Simulation summary

Compound	Space group	Case	Theory	Mean outward shift of the defect site's first shell of neighbours [Å]	Largest shift of a host atom [Å]
Sc4SeS3	Pm-3m	neutral S vacancy, 32-atom cell	r2SCAN meta-GGA	0.080	0.087
Zr6CO	#155	neutral vacant Zr site (next to 2 C), 32-atom cell	r2SCAN meta-GGA	0.132	0.190
La2Pd6BSn	#12	neutral La on the Pd site, 30-atom cell	r2SCAN meta-GGA	-0.002	0.989
BiIn3Sb2Te9	#1	neutral Bi on the In site (site 1 of 3), 30-atom cell	r2SCAN+D3(BJ)	0.110	0.147
Al7As4Sb3	#8	neutral As on the Sb site (site 3 of 3), 28-atom cell	HSE06 hybrid DFT	-0.138	0.157
V5Al2C3	#166	neutral vacant C site (site 1 of 2), 40-atom cell	r2SCAN meta-GGA	-0.004	0.019
Zn2CrAl3O8	#166	neutral Zn on the Al site, 28-atom cell	r2SCAN meta-GGA	0.129	0.190
CuIrGeS4	Imma	neutral S vacancy (next to 1 Cu, 1 Ge and 2 Ir), 28-atom cell	r2SCAN meta-GGA	0.054	0.509
TaW2MoGe8	#6	neutral vacant Ge site (site 5 of 8), 24-atom cell	DFT (PBEsol)	-0.057	0.272
Ba6Ag5Ga	#12	neutral vacant Ag site (site 3 of 3), 24-atom cell	r2SCAN meta-GGA	0.016	0.053
TiMo2TaSi4	Pmm2	neutral Mo-on-Ti antisite, 32-atom cell	r2SCAN meta-GGA	-0.011	0.053
La2RuSi	#160	neutral vacant Ru site, 28-atom cell	r2SCAN meta-GGA	0.065	0.201
ordered Ta0.75Nb0.25P	#44	neutral vacant P site (next to 1 Nb and 5 Ta), 32-atom cell	r2SCAN meta-GGA	0.018	0.059
TiNi12	I4/mmm	neutral Ni vacancy (12-fold site), 26-atom cell	DFT (PBEsol)	-0.062	0.357
CaMoO4	#141	neutral vacant Ca site, 48-atom cell	r2SCAN meta-GGA	0.100	0.113
DyFe4Cu3O12	#204	neutral vacant Fe site, 40-atom cell	DFT (PBEsol)	0.107	0.204